Simulation summary

Ca8Co [Fm-3m] / DFT-LDA / bulk elastic modulus: 23 GPa